Calculations on SrMg3Cd2 (No. 191) with rev-vdW-DF2 yield a calculated E_gap of 0.00 eV.
With AM05, we obtain for Sr2Na2NiO2Se2 (No. 139) a mean density of states in a window of roughly ±0.2 eV centred on EF of 0.445 states/eV per atom, a spin polarization P close to the Fermi level of -67.61 % and a maximum local spin moment of 0.695 μ_B.
Calculations on CaZnGa2Al (I-4m2) (+3% biaxial strain in the (001) plane, other dimensions held) with PBEsol (remark: without LO-TO splitting) yield a top zone-centre optical mode of 258 1/cm.
With r²SCAN+SOC, we obtain for Hg2Zn3SSe4 (R3m) (+3.6% biaxial strain in the (11-20) plane) an energy difference ΔE with respect to the unstrained lattice of 20.47 meV atom⁻¹ and a ⟨σ∥⟩ (tension positive) of 3.641 GPa.
Calculations on L12 PtNi3 (biaxially strained by +2% in the (110) plane) with MGGAC yield a calculated E_gap of 0.00 eV.
Calculations on Ba2SrCaSe4 (No. 10) with PBEsol yield a ΔHf of -2.04 eV per atom.
Calculations on Co5Pd (No. 164) (external pressure of 15 GPa) with HSE06 (remark: doubtful: the run may have ended in a false, metastable or unconverged electronic or spin state; without LO-TO splitting) yield a top zone-centre optical mode of 327 1/cm.
With PET-MAD-S 1.6 (machine-learned potential), we obtain for AuCu6Si (No. 187) a compression modulus of 148 GPa.